DFT results

compound; space group; functional; ⟨d⟩ from the Ge site to its 7 NNs [Å]
HfGeO4; Pc; DFT-PBEsol; 2.091
Mn5Ge2; C2/c; DFT-r2SCAN; 2.606